DFT results

[r2SCAN+rVV10] pristine α-MoO3(010), ligand transfer O* + POCl3 → O-POCl2* + Cl*, which hands Cl to a top Mo atom (originally bonded to 6 O), A = 1.29 nm² per surface cell (remark: the slab may be too thin): chlorine-molybdenum distance in the transition-state geometry, for the bond that forms = 2.63 Å, phosphorus-oxygen distance in the transition-state geometry, for the bond that forms = 1.80 Å, phosphorus-chlorine distance in the transition-state geometry, for the bond that breaks = 2.34 Å, ω_imag at the TS, lower bound on its absolute value = 140 cm⁻¹